First-principles data

Zr6Co7Al16 (Fm-3m) (uniaxial ε_[001] = +1%, ε⊥ = 0) was studied in EAM (force field), where its total energy per atom referenced to zero strain equals 0.557 meV/atom and its σ (uniaxial, tension positive) equals 1.081 GPa.
Cs3Sr (Pm-3m) was studied in optB88-vdW, where its frequency of the lowest Γ-point optical mode (negative values denote imaginary frequencies) equals 30.48 cm-1.
Ge3Si (R3m) (under biaxial strain of -1.5% in the (0001) plane) was studied in DFT-PBEsol, where its total energy per atom referenced to zero strain equals 6.038 meV/atom and its mean in-plane stress (negative in compression) equals -2.903 GPa.
Within PBE+D3(BJ), Ag6MgO4 (P63mc) (remark: doubtful) is found to have a density of electronic states g(E) within roughly 0.4 eV on either side of the Fermi level of 0.191 states/eV per atom.